Simulation summary

compound	case	method	remark	quadrupole coupling C_Q of ⁶⁷Zn [MHz]
low-density a-InGaZnO4 (ρ = 5.53 g/cm³)	Zn atom (bonded to 4 O; 3.71 Å from the defect) at interstitial H (charge -1; as a hydroxyl; nearest metals Zn at 2.5 Å, Zn at 2.5 Å, Zn at 2.7 Å, Zn at 3.2 Å and Zn at 3.6 Å)	LAK on r²SCAN geometries	such values missed their lab check; a learned potential made the glass; it may ionize in a larger cell; metals trap two of the electrons, and in HSE06 such forms are almost never as stable as charge +1; includes a lasting rearrangement of the glass	27.8